DFT results

compound & case & method & Ge-Cl distance (bond that the reaction forms) [Å] & Ge-Cl Mayer bond order (bond that the reaction forms) \\
\hline
pre-reactive complex for gas-phase ligand exchange between NiCl$_{2}$ and GeH$_{4}$ to form NiHCl and GeH$_{3}$Cl & triplet spin state & ωB97X-D3(BJ) & 3.62 & 0.00 \\